Formula; Space group; Functional; Result
RaGeF6; R-3; DFT (r2SCAN); "electrons per atom (filled shells, Ge 4s) 0.5; band centre from the valence band top (filled shells, Ge 4s) -6.31 eV; electrons per atom (filled shells, Ge 4p) 0.7; band centre from the valence band top (filled shells, Ge 4p) -3.55 eV; electrons per atom (filled shells, F 2p) 5.7; band centre from the valence band top (filled shells, F 2p) -1.52 eV"
C11H9NO4; P-1; r2SCAN+rVV10; volume 9.1 Å³/atom
LaScIn2; P4/mmm; DFT (r2SCAN); "electrons per atom (filled shells, In 5s) 1.2; band centre from the Fermi level (filled shells, In 5s) -5.67 eV; electrons per atom (filled shells, In 5p) 2.2; band centre from the Fermi level (filled shells, In 5p) -2.11 eV"
La3Co2; R-3c; DFT (r2SCAN); "field gradient Vzz (La) -7.49 ×10²¹ V/m²; field gradient's asymmetry (La) 0.44; quadrupole coupling size (La) 37.3 MHz; highest NQR line (La) 7.84 MHz; field gradient Vzz (Co) -3.80 ×10²¹ V/m²; field gradient's asymmetry (Co) 0.00"
Pb5MnSb2O11; Cmcm; r2SCAN+U; "electrons per atom (filled shells, Sb 5s) 0.7; band centre from the valence band top (filled shells, Sb 5s) -8.58 eV; electrons per atom (filled shells, Sb 5p) 1.1; band centre from the valence band top (filled shells, Sb 5p) -5.12 eV; electrons per atom (filled shells, O 2p) 5.0; band centre from the valence band top (filled shells, O 2p) -3.03 eV"
Mg6IrAg3; P21/m; DFT (r2SCAN); resistivity times mean free path along worst axis 18.6 ×10⁻¹⁶ Ω m²
Sc2Fe2B2C; C2/m; DFT (r2SCAN); "mean Bader charge (Sc) 1.68 e; mean Bader charge (Fe) -0.01 e; mean Bader charge (B) -0.92 e; mean Bader charge (C) -1.50 e"
Pd8AgSb2; Immm; DFT (r2SCAN); states at the Fermi level 0.31 per eV per atom